Computed values

CCSD(T)//ωB97X-D3(BJ) predicts that gaseous C2Cl4 (name: tetrachloroethylene) (remark: not checked against measurements) has an anion vertical detachment energy of 2.71 eV. PBE0-D3(BJ)//ωB97X-D3(BJ) gives gaseous Zr(OMe)3(SMe) (name: (methanethiolato)trimethoxozirconium) (remark: not checked against measurements; the ion is at best metastable) an anion vertical detachment energy of 1.15 eV. ωB97M-V//ωB97X-D3(BJ) predicts that gaseous c-C2H4O (name: ethylene oxide) (remark: not checked against measurements; spin-contaminated; the ion is at best metastable) has an anion vertical detachment energy (the anion is rearranged) of 1.65 eV. PBE0-D3(BJ)//ωB97X-D3(BJ) gives gaseous C2F3Cl (name: chlorotrifluoroethylene) (remark: not checked against measurements) an anion vertical detachment energy of 3.11 eV. PBE0-D3(BJ)//ωB97X-D3(BJ) predicts that gaseous BMe2(OAc) (name: (acetato)dimethylborane) (remark: not checked against measurements; the ion is at best metastable) has an anion vertical detachment energy of 1.07 eV. PBE0-D3(BJ)//ωB97X-D3(BJ) predicts that gaseous Re(OH)2 (name: dihydroxorhenium) (remark: not checked against measurements) has an anion vertical detachment energy of 1.43 eV. ωB97M-V//ωB97X-D3(BJ) gives gaseous N2H (name: diazenyl radical) (remark: not checked against measurements) an anion vertical detachment energy (the anion is in loosely held pieces) of 0.82 eV. B2GP-PLYP-D3(BJ)//ωB97X-D3(BJ) predicts that gaseous Hf(MeCp)(NMe2) (name: (dimethylamido)(methylcyclopentadienyl)hafnium) (remark: not checked against measurements; spin-contaminated) has an anion vertical detachment energy of 0.35 eV. B2GP-PLYP-D3(BJ)//ωB97X-D3(BJ) predicts that gaseous Cu(NMe2)2 (name: bis(dimethylamido)copper) (remark: not checked against measurements) has an anion vertical detachment energy of 2.23 eV. CCSD(T)//ωB97X-D3(BJ) predicts that gaseous CoCl2(OH) (name: dichloro(hydroxo)cobalt) (remark: not checked against measurements; not a one-electron transition, so may not be a spectrum's first strong band) has an anion vertical detachment energy of 4.38 eV. B2GP-PLYP-D3(BJ)//ωB97X-D3(BJ) gives gaseous OsBr (name: osmium monobromide) (remark: not checked against measurements) an anion vertical detachment energy of 2.39 eV. B2GP-PLYP-D3(BJ)//ωB97X-D3(BJ) predicts that gaseous BiI (name: bismuth monoiodide) (remark: not checked against measurements; a ground state's spin is unsure; probably a little low, as the bonds to iodine come out too short) has an anion vertical detachment energy of 1.68 eV. B2GP-PLYP-D3(BJ)//ωB97X-D3(BJ) predicts that gaseous SiI(NMe2)3 (name: tris(dimethylamino)iodosilane) (remark: not checked against measurements; the ion is at best metastable) has an anion vertical detachment energy of 1.71 eV. ωB97M-V//ωB97X-D3(BJ) gives gaseous NBr3 (name: nitrogen tribromide) (remark: not checked against measurements; spin-contaminated) an anion vertical detachment energy of 3.32 eV. r2SCAN-D4//ωB97X-D3(BJ) predicts that gaseous B(PH3) (name: (phosphine)boron) (remark: not checked against measurements) has an anion vertical detachment energy of 1.09 eV. PBE0-D3(BJ)//ωB97X-D3(BJ) predicts that gaseous BCl2(NEtMe) (name: dichloro(ethylmethylamino)borane) (remark: not checked against measurements; the ion is at best metastable) has an anion vertical detachment energy of 0.73 eV. ωB97M-V//ωB97X-D3(BJ) predicts that gaseous Ru(Me-amd)2 (name: bis(N,N'-dimethylacetamidinato)ruthenium) (remark: not checked against measurements; more diffuse functions might bind the anion more) has an anion vertical detachment energy of 0.16 eV. ωB97M-V//ωB97X-D3(BJ) predicts that gaseous TaCl2Br (name: bromodichlorotantalum) (remark: not checked against measurements) has an anion vertical detachment energy of 1.82 eV. CCSD(T)//ωB97X-D3(BJ) gives gaseous BH3(OH2) (name: aquatrihydridoboron) (remark: not checked against measurements; the ion is at best metastable) an anion vertical detachment energy (the anion is in loosely held pieces) of 0.50 eV. CCSD(T)//ωB97X-D3(BJ) gives gaseous TaFCl2 (name: dichlorofluorotantalum) (remark: not checked against measurements) an anion vertical detachment energy of 1.53 eV. CCSD(T)//ωB97X-D3(BJ) predicts that gaseous Y(MeCp) (name: (methylcyclopentadienyl)yttrium) (remark: not checked against measurements) has an anion vertical detachment energy of 0.35 eV. CCSD(T)//ωB97X-D3(BJ) gives gaseous MeNO2 (name: nitromethane) (remark: not checked against measurements) an anion vertical detachment energy of 0.78 eV. r2SCAN-D4//ωB97X-D3(BJ) gives gaseous ZnEtI (name: ethyliodozinc) (remark: not checked against measurements; probably a little low, as the bonds to iodine come out too short) an anion vertical detachment energy of 1.48 eV. PBE0-D3(BJ)//ωB97X-D3(BJ) gives gaseous BCl2(OSiMe3) (name: dichloro(trimethylsiloxy)borane) (remark: not checked against measurements; the ion is at best metastable) an anion vertical detachment energy of 1.61 eV. PBE0-D3(BJ)//ωB97X-D3(BJ) predicts that gaseous IrClBr3 (name: tribromochloroiridium) (remark: not checked against measurements) has an anion vertical detachment energy of 4.42 eV. ωB97M-V//ωB97X-D3(BJ) gives gaseous AcOEt (name: ethyl acetate) (remark: not checked against measurements; spin-contaminated; not a one-electron transition, so may not be a spectrum's first strong band; the ion is at best metastable) an anion vertical detachment energy (the anion is in loosely held pieces) of 3.89 eV. CCSD(T)//ωB97X-D3(BJ) gives gaseous HN3 (name: hydrazoic acid) (remark: not checked against measurements; the ion is at best metastable) an anion vertical detachment energy of 1.06 eV. r2SCAN-D4//ωB97X-D3(BJ) predicts that gaseous HfH(NMe2) (name: (dimethylamido)hydridohafnium) (remark: not checked against measurements) has an anion vertical detachment energy of 0.37 eV. PBE0-D3(BJ)//ωB97X-D3(BJ) gives gaseous HfF2 (name: hafnium difluoride) (remark: not checked against measurements) an anion vertical detachment energy of 1.16 eV. B2GP-PLYP-D3(BJ)//ωB97X-D3(BJ) gives gaseous WF(OH) (name: fluoro(hydroxo)tungsten) (remark: not checked against measurements) an anion vertical detachment energy of 1.17 eV. CCSD(T)//ωB97X-D3(BJ) gives gaseous WI (name: tungsten monoiodide) (remark: not checked against measurements; includes a large, rough spin-orbit shift; a ground state's spin is unsure; probably a little low, as the bonds to iodine come out too short) an anion vertical detachment energy of 1.79 eV. ωB97M-V//ωB97X-D3(BJ) predicts that gaseous RhCl(PF3) (name: chloro(trifluorophosphine)rhodium) (remark: not checked against measurements) has an anion vertical detachment energy of 3.43 eV.